A neutral Sr vacancy in SrTlSCl in R3m (28-atom supercell) was studied in rVV10, where its computed widest gap near the Fermi level equals 2.009 eV and its computed gap between filled and empty levels equals 0.355 eV. Within r²SCAN, TaNb₃Co₄ in Pm is found to have a density of states within about 0.4 eV of the Fermi level of 0.670 states/eV per atom and an energy of mixing from TaCo and NbCo in the Cmcm structure of 0.310 meV/atom.